DFT results

1. KCuSiC (space group P4mm): DFT (r2SCAN) hole effective mass (harmonic mean over directions) 0.799 m_e, energy of mixing ΔE_mix (reference states: KCuC2 and KCuSi2, both in space group P4/mmm) 227.6 meV atom⁻¹
2. rubidium strontium zinc selenide (Rb2SrZn2Se4) (space group C2/m): DFT (LDA) hole effective mass (harmonic mean over directions) 0.765 m_e
3. strontium scandium bismuth oxide (Sr2ScBiO6) (space group R-3): HSEsol (remark: doubtful) hole effective mass (harmonic mean over directions) 1.139 m_e
4. ordered Mg0.5Hg0.25Zn0.25S (space group P3m1): DFT (PBEsol) hole effective mass (harmonic mean over directions) 0.419 m_e, shear modulus (VRH average) 19.40 GPa, polycrystalline Young's modulus (Hill) 52.69 GPa, c11 87.69 GPa, c12 49.94 GPa
5. gold vanadium selenide (Au3VSe4) (space group P-43m): DFT (r2SCAN) hole effective mass (harmonic mean over directions) 0.398 m_e
6. scandium niobium oxide (ScNbO4) (space group Cmmm): AM05 hole effective mass (harmonic mean over directions) 1.990 m_e
7. rubidium silver gold selenide (RbAg2AuSe2) (space group C2/m): AM05 hole effective mass (harmonic mean over directions) 0.523 m_e, highest zone-center phonon frequency of the computed cell 261.2 1/cm, energy of mixing ΔE_mix (reference states: RbAg3Se2 and RbAu3Se2, both in space group P-3m1) -13.27 meV atom⁻¹
8. LaK2O6At (space group Fm-3m): DFT (PBEsol) (remark: doubtful) hole effective mass (harmonic mean over directions) 2.154 m_e
9. Ba2HfOS3 (space group Immm): r2SCAN+D3(BJ) hole effective mass (harmonic mean over directions) 0.657 m_e
10. hafnium sulfide (HfS2) (space group R-3m), 2D slab, number of layers: 1: DFT (LDA) hole effective mass (harmonic mean over directions) 0.224 m_e
11. Ca2NF (space group Fd-3m): r2SCAN+D3(BJ) (remark: doubtful) hole effective mass (harmonic mean over directions) 3.010 m_e
12. NiPt2TiZr2Ge3 (space group Imm2): DFT (PBEsol) hole effective mass (harmonic mean over directions) 0.533 m_e, shear modulus (VRH average) 69.42 GPa, polycrystalline Young's modulus (Hill) 181.4 GPa, highest zone-center phonon frequency of the computed cell 284.4 1/cm, energy of mixing ΔE_mix (reference states: Ti3Pt2NiGe3 and Zr3Pt2NiGe3, both in space group Imm2) 13.49 meV atom⁻¹, polycrystalline Poisson's ratio ν (Hill average) 0.307